Simulation summary

At the transition-state theory with Eckart tunneling on ωB97M-V//ωB97X-D3(BJ) level, the gas-phase protolysis SiCl(CH3)3 + CH3C(O)OH → SiCl(CH3)2(OC(CH3)(O)) + CH4 (remark: this method missed its lab check on rates) shows a base-10 logarithm of the high-pressure-limit probability of reaction per collision at 100 °C of -26.2, a base-10 logarithm of the high-pressure-limit probability of reaction per collision at 200 °C of -22.0, a base-10 logarithm of the high-pressure-limit probability of reaction per collision at 300 °C of -19.3 and a base-10 logarithm of the high-pressure-limit probability of reaction per collision at 400 °C of -17.4.

According to transition-state theory with Eckart tunneling on ωB97M-V//ωB97X-D3(BJ), the gas-phase ligand exchange PtF6 + In(CH3)3 → Pt(CH3)F5 + In(CH3)2F (remark: not checked against measurements; in ωB97M-V at 300 °C it's limited by collisions, so only an upper bound; one step's saddle wasn't found in DFT; overstated, as the saddle lies below the reactants; the pair may be trapped as a complex; strong spin-orbit coupling is left out) has a base-10 logarithm of the high-pressure-limit probability of reaction per collision at 100 °C of 0.0, a base-10 logarithm of the high-pressure-limit probability of reaction per collision at 200 °C of 0.0, a base-10 logarithm of the high-pressure-limit probability of reaction per collision at 300 °C of 0.0 and a base-10 logarithm of the high-pressure-limit probability of reaction per collision at 400 °C of 0.0.

At the transition-state theory with Eckart tunneling on ωB97M-V//ωB97X-D3(BJ) level, the gas-phase reaction Hf(CH3O)(MeCp)2(CH3) + SiH3OSiOSiH3 → Hf(Si(CH3)(OSiH3)2)(CH3O)(MeCp)2 (second reactant: a molecular model of a twofold Si, which is a silylene; surface modeled: silica) (remark: not checked against measurements; overstated, as the saddle lies below the reactants) shows a base-10 logarithm of the high-pressure-limit probability of reaction per collision at 100 °C of -6.5, a base-10 logarithm of the high-pressure-limit probability of reaction per collision at 200 °C of -6.7, a base-10 logarithm of the high-pressure-limit probability of reaction per collision at 300 °C of -6.8 and a base-10 logarithm of the high-pressure-limit probability of reaction per collision at 400 °C of -6.9.

According to transition-state theory with Eckart tunneling on ωB97M-V//ωB97X-D3(BJ), the gas-phase oxidative addition RhCl3 + GeH4 → RhH(GeH3)Cl3 (remark: this method missed its lab check on rates; a ground state's spin is unsure; part of the path wasn't followed, so the barrier may be higher; overstated, as the saddle lies below the reactants; may be far slower at low pressure) has a base-10 logarithm of the high-pressure-limit probability of reaction per collision at 100 °C of -0.2, a base-10 logarithm of the high-pressure-limit probability of reaction per collision at 200 °C of -0.7, a base-10 logarithm of the high-pressure-limit probability of reaction per collision at 300 °C of -1.2 and a base-10 logarithm of the high-pressure-limit probability of reaction per collision at 400 °C of -1.6.